First-principles data

1. PdAuGe2 (Pmn21): PET-OMat-S (machine-learned potential) lowest ω_opt(Γ) (< 0 if imaginary) 40.92 1/cm
2. SnSi4C5 (I-4m2), at 10 GPa: DFT (PBEsol) (remark: without LO-TO splitting) highest optical phonon frequency at Γ 920 1/cm
3. In3AlGa2P3As3 (P31m), +0.5% biaxial strain in the (0001) plane: DFT (PBE) length of lattice vector a 7.162 Å, cell length c 13.62 Å, density ρ 4.546 g/cm3, average nearest-neighbor distance 2.510 Å, distance from phosphorus to the closest atom in its first coordination shell 2.481 Å, distance from P to its farthest first-shell neighbor 2.587 Å
4. AgCuGa2Se4 (I-4), -2% biaxial strain in the (001) plane: RPBE+D3 calculated band gap 0.31 eV
5. SnPbHf2O6 (Amm2), (010) plane strained biaxially by +2%: DFT (PBE) mh* (harmonic average over directions) 0.648 m₀
6. Li3AuCl4 (I4/mmm): DFT (PBE) average DOS within approximately ±0.2 eV of the Fermi level 0.086 states/eV per atom
7. bismuth antimonate (P21/c), (001) plane strained biaxially by -1.5%: DFT (PBEsol) length of lattice vector a 5.656 Å, cell length b 8.452 Å, cell length c 7.792 Å, density ρ 7.471 g/cm3, average nearest-neighbor distance 2.000 Å, distance from oxygen to the closest atom in its first coordination shell 1.917 Å
8. Sn2PbSi (P-4m2): PET-MAD-S 1.6 (machine-learned potential) stiffness matrix element C44 25.56 GPa, Voigt-Reuss-Hill Poisson ratio ν_VRH 0.308, polycrystalline longitudinal sound velocity 3.428 km s⁻¹, shear sound speed (polycrystalline) 1.807 km s⁻¹, Debye temperature from elastic constants 188.4 K
9. LiCdF3 (Pm-3m): DFT (PBE) enthalpy of formation -2.11 eV/atom
10. GdNi5Pb (P63/mmc): PBE+U enthalpy of formation -0.20 eV/atom
11. 19H-silicon carbide, (0001) plane strained biaxially by +3%: HSE06@PBE calculated minimum vertical band gap 4.053 eV [measured: unstrained SiC (3C, F-43m): smallest direct gap 6.0 eV (298 K)]
12. B2 CoAl (Pm-3m), at 9 GPa: r2SCAN meta-GGA atomic volume 10.8 Å^3/atom